With DFT (PBEsol), we obtain for TiTaAlN (P-6m2) an average DOS within approximately ±0.2 eV of the Fermi level of 0.416 states/eV per atom, a G_Hill of 116.8 GPa, a modulus of elasticity (Hill average) of 290.7 GPa, an elastic stiffness coefficient c11 of 323.8 GPa, an elastic stiffness coefficient c12 of 124.7 GPa and an elastic stiffness coefficient c13 of 118.2 GPa.
With r²SCAN+SOC, we obtain for Au5Sn (C2) an average DOS within approximately ±0.2 eV of the Fermi level of 0.279 states/eV per atom.
With vdW-DF3-opt2, we obtain for orthorhombic tungsten phosphide (+4.5% biaxial strain in the (001) plane) an average DOS within approximately ±0.2 eV of the Fermi level of 0.522 states/eV per atom, a strain energy of 48.38 meV per atom and an average in-plane stress (tensile positive) of 11.08 GPa.
Calculations on TiIr2In (I4/mmm) with hybrid DFT (HSE06) yield an average DOS within approximately ±0.2 eV of the Fermi level of 0.217 states/eV per atom and a Fermi velocity averaged over the Fermi surface of 8.778 10⁵ m/s.
Calculations on LaYCu2 (Amm2) (on the lattice of LaYPd2) with HISS yield an average DOS within approximately ±0.2 eV of the Fermi level of 0.675 states/eV per atom and a Fermi velocity averaged over the Fermi surface of 3.418 10⁵ m/s.
With HISS, we obtain for Ti4GeC2P (P-6m2) (remark: doubtful: the average over energy may be far from the value at the Fermi level itself, and can even change the other way) an average DOS within approximately ±0.2 eV of the Fermi level of 0.293 states/eV per atom.
With DFT (LDA), we obtain for Nb4N5 (I4/m) (-0.75% uniaxial strain along [100]) an average DOS within approximately ±0.2 eV of the Fermi level of 0.214 states/eV per atom.
With r²SCAN-L, we obtain for HfAg2In (Fm-3m) an average DOS within approximately ±0.2 eV of the Fermi level of 0.363 states/eV per atom and a Fermi velocity averaged over the Fermi surface of 6.920 10⁵ m/s.
With SG4, we obtain for CuIn2SnBi (P3m1) an average DOS within approximately ±0.2 eV of the Fermi level of 0.513 states/eV per atom.
With DFT (r2SCAN), we obtain for Zr5V (C2/m) an average DOS within approximately ±0.2 eV of the Fermi level of 1.484 states/eV per atom.
Calculations on OsOI2 (Immm) with vdW-DF3-opt2 yield an average DOS within approximately ±0.2 eV of the Fermi level of 0.384 states/eV per atom and a Fermi velocity averaged over the Fermi surface of 5.725 10⁵ m/s.
Calculations on TaSi (Immm) with hybrid DFT (HSE06) yield an average DOS within approximately ±0.2 eV of the Fermi level of 0.135 states/eV per atom.
Calculations on SrNb2Cu2 (I4/mmm) with r²SCAN+SOC yield an average DOS within approximately ±0.2 eV of the Fermi level of 0.984 states/eV per atom.
Calculations on Si5C (I-4m2) with DFT (PBEsol) yield an average DOS within approximately ±0.2 eV of the Fermi level of 0.065 states/eV per atom.
With DFT (LDA), we obtain for CoRuAg (I4mm) an average DOS within approximately ±0.2 eV of the Fermi level of 1.118 states/eV per atom, a Fermi velocity averaged over the Fermi surface of 2.827 10⁵ m/s and a maximum local spin moment of 0.001 Bohr magnetons.
Calculations on gamma titanium aluminide with rSCAN yield an average DOS within approximately ±0.2 eV of the Fermi level of 0.791 states/eV per atom and a Fermi velocity averaged over the Fermi surface of 4.092 10⁵ m/s.
Calculations on WIr2 (Cmcm) (on the lattice of WNi2) with r²SCAN-L yield an average DOS within approximately ±0.2 eV of the Fermi level of 0.549 states/eV per atom.
With DFT (r2SCAN), we obtain for Ba2PdCuAl6 (R-3m) an average DOS within approximately ±0.2 eV of the Fermi level of 0.267 states/eV per atom.
Calculations on Ti3Mo2 (R-3m) (-1% biaxial strain in the (0001) plane) with DFT (PBEsol) yield an average DOS within approximately ±0.2 eV of the Fermi level of 1.290 states/eV per atom, a strain energy of 3.001 meV per atom and an average in-plane stress (tensile positive) of -3.010 GPa.
With WC, we obtain for La4NiAl3 (Pmm2) (on the lattice of La4NiGa3) an average DOS within approximately ±0.2 eV of the Fermi level of 1.057 states/eV per atom.
With hybrid DFT (HSE06), we obtain for Hf2InN (P63/mmc) (+2% biaxial strain in the (11-20) plane) an average DOS within approximately ±0.2 eV of the Fermi level of 0.309 states/eV per atom, a strain energy of 12.59 meV per atom and an average in-plane stress (tensile positive) of 5.971 GPa.
Calculations on SrLa2Hg3 (P4/mmm) (+4.5% shear strain between [100] and [001]) with r²SCAN+SOC yield an average DOS within approximately ±0.2 eV of the Fermi level of 0.913 states/eV per atom, a strain energy of 4.364 meV per atom and a shear stress of 1.042 GPa.
With DFT (PBEsol), we obtain for NbTiWSi6 (P2) an average DOS within approximately ±0.2 eV of the Fermi level of 0.353 states/eV per atom, a G_Hill of 152.0 GPa, a modulus of elasticity (Hill average) of 360.4 GPa, a VRH Poisson's ratio of 0.185, a longitudinal sound speed in the polycrystalline material of 7.726 km/s and a shear sound speed (polycrystalline) of 4.803 km/s.
With HISS, we obtain for Nb2BSb (P63/mmc) an average DOS within approximately ±0.2 eV of the Fermi level of 0.246 states/eV per atom.